DFT results

Within LAK on r2SCAN geometries, an O atom (neighbours Ga at 1.84 Å (which has 4 O), Ga at 1.85 Å (4 O), Ga at 2.14 Å (3 O); 3.83 Å from the defect) at an O vacancy holding one H (charge 0; as H on metal; the missing O was bonded to 2 Ga and 1 Zn; nearest metals Ga at 1.8 Å, Zn at 2.0 Å, Ga at 2.4 Å, Ga at 2.6 Å and Zn at 3.2 Å) in a-GaZnO (Ga:Zn = 2:1) (remark: not checked against measurements; a learned potential made the glass; it may ionize in a larger cell; this form is never the stable one in HSE06) is found to have an isotropic ¹⁷O hyperfine coupling of -101 MHz, a principal ¹⁷O hyperfine value (smallest in size) of -93.0 MHz, a principal ¹⁷O hyperfine value (middle in size) of -93.0 MHz and a principal ¹⁷O hyperfine value (largest in size) of -116 MHz.
Within LAK on r2SCAN geometries, an O atom (neighbours Ga at 1.90 Å (which has 5 O), Ga at 1.94 Å (5 O), Ga at 2.07 Å (5 O), In at 2.17 Å (5 O); 2.34 Å from the defect) at an O vacancy with one H 2.9 Å away (charge 0; as H on metal; the missing O was bonded to 3 In and 1 Ga; the metals nearest to the vacant site are In at 1.8 Å, In at 2.2 Å, Ga at 2.2 Å, In at 3.4 Å and In at 3.6 Å) in amorphous InGaZnO4 (remark: not checked against measurements; a learned potential made the glass; it may ionize in a larger cell; this form is never the stable one in HSE06) is found to have an isotropic ¹⁷O hyperfine coupling of -66.7 MHz, a principal ¹⁷O hyperfine value (smallest in size) of -57.7 MHz, a principal ¹⁷O hyperfine value (middle in size) of -57.9 MHz and a principal ¹⁷O hyperfine value (largest in size) of -84.6 MHz.
Within DFT (r2SCAN), an O atom (neighbours Zn at 1.91 Å (which has 4 O), Zn at 1.92 Å (4 O), Zn at 1.94 Å (3 O); 2.69 Å from the defect) at an O vacancy with one H 3.4 Å away (charge 0; as H on metal; the missing O was bonded to 1 In, 2 Ga and 1 Zn; the metals nearest to the vacant site are In at 1.8 Å, Zn at 2.0 Å, Ga at 2.5 Å, Ga at 3.2 Å and Ga at 3.3 Å) in amorphous oxide with a metal composition of In:Ga:Zn = 1:2:1 (remark: not checked against measurements; a learned potential made the glass; this form is never the stable one in HSE06) is found to have an isotropic ¹⁷O hyperfine coupling of -50.0 MHz, a principal ¹⁷O hyperfine value (smallest in size) of -38.1 MHz, a principal ¹⁷O hyperfine value (middle in size) of -38.3 MHz and a principal ¹⁷O hyperfine value (largest in size) of -73.5 MHz.
An O atom (neighbours Zn at 2.00 Å (which has 3 O), Zn at 2.10 Å (4 O), In at 2.12 Å (3 O), In at 2.21 Å (6 O); 2.72 Å from the defect) at an O vacancy holding one H (charge 0; as H on metal; the missing O was bonded to 2 In and 2 Zn; nearest metals In at 1.9 Å, Zn at 2.2 Å, In at 2.3 Å, Zn at 2.3 Å and In at 3.3 Å) in amorphous oxide with a metal composition of In:Ga:Zn = 4:2:3 was studied in LAK on r2SCAN geometries (remark: not checked against measurements; a learned potential made the glass; this form is never the stable one in HSE06), where its isotropic ¹⁷O hyperfine coupling equals -35.5 MHz, its principal ¹⁷O hyperfine value (smallest in size) equals -28.0 MHz, its principal ¹⁷O hyperfine value (middle in size) equals -28.2 MHz and its principal ¹⁷O hyperfine value (largest in size) equals -50.2 MHz.
An O atom (neighbours Ga at 1.96 Å (which has 4 O), Ga at 1.98 Å (5 O), Ga at 2.07 Å (6 O), In at 2.28 Å (5 O); 2.75 Å from the defect) at an O vacancy holding one H (charge 0; as H on metal; the missing O was bonded to 3 Ga; nearest metals Ga at 1.8 Å, Ga at 2.1 Å, Ga at 2.1 Å, In at 3.2 Å and Ga at 3.4 Å) in a-InGaO (In:Ga = 1:5) was studied in HSE06 on r2SCAN geometries (remark: not checked against measurements; a learned potential made the glass; it may ionize in a larger cell; this form is never the stable one in HSE06), where its isotropic ¹⁷O hyperfine coupling equals -54.6 MHz, its principal ¹⁷O hyperfine value (smallest in size) equals -47.5 MHz, its principal ¹⁷O hyperfine value (middle in size) equals -47.7 MHz and its principal ¹⁷O hyperfine value (largest in size) equals -68.6 MHz.
Within DFT (r2SCAN), an O atom (neighbours Zn at 1.96 Å (which has 4 O), In at 2.09 Å (5 O), Zn at 2.12 Å (5 O), In at 2.19 Å (4 O); 3.59 Å from the defect) at an O vacancy holding one H (charge 0; as H on metal; the missing O was bonded to 3 In; nearest metals In at 2.1 Å, In at 2.2 Å, In at 2.8 Å, In at 3.5 Å and Zn at 3.6 Å) in a-InZnO (In:Zn = 1:5) (remark: not checked against measurements; a learned potential made the glass; it may ionize in a larger cell; this form is never the stable one in HSE06) is found to have an isotropic ¹⁷O hyperfine coupling of -50.5 MHz, a principal ¹⁷O hyperfine value (smallest in size) of -40.4 MHz, a principal ¹⁷O hyperfine value (middle in size) of -40.8 MHz and a principal ¹⁷O hyperfine value (largest in size) of -70.1 MHz.
Within HSE06 on r2SCAN geometries, an O atom (neighbours Ga at 1.91 Å (which has 4 O), Ga at 1.92 Å (3 O), In at 2.24 Å (6 O); H at 2.28 Å; 1.93 Å from the defect) at an O vacancy with one H 3.7 Å away (charge 0; as H on metal; the missing O was bonded to 3 Ga; the metals nearest to the vacant site are Ga at 1.7 Å, In at 2.2 Å, In at 2.3 Å, In at 3.0 Å and Ga at 3.4 Å) in a-InGaO (In:Ga = 1:2) (remark: not checked against measurements; a learned potential made the glass; this form is never the stable one in HSE06) is found to have an isotropic ¹⁷O hyperfine coupling of -76.0 MHz, a principal ¹⁷O hyperfine value (smallest in size) of -64.0 MHz, a principal ¹⁷O hyperfine value (middle in size) of -64.0 MHz and a principal ¹⁷O hyperfine value (largest in size) of -99.0 MHz.
Within HSE06 on r2SCAN geometries, an O atom (neighbours Ga at 1.85 Å (which has 4 O), Ga at 2.13 Å (5 O), In at 2.22 Å (4 O), In at 2.61 Å (4 O); 2.95 Å from the defect) at an O vacancy with one H 2.4 Å away (charge 0; as H on metal; the missing O was bonded to 2 In, 1 Ga and 1 Zn; the metals nearest to the vacant site are In at 2.0 Å, In at 2.1 Å, Ga at 2.2 Å, Zn at 2.5 Å and Zn at 3.6 Å) in amorphous oxide with a metal composition of In:Ga:Zn = 1:3:2 (remark: not checked against measurements; a learned potential made the glass; this form is never the stable one in HSE06) is found to have an isotropic ¹⁷O hyperfine coupling of -140 MHz, a principal ¹⁷O hyperfine value (smallest in size) of -126 MHz, a principal ¹⁷O hyperfine value (middle in size) of -128 MHz and a principal ¹⁷O hyperfine value (largest in size) of -166 MHz.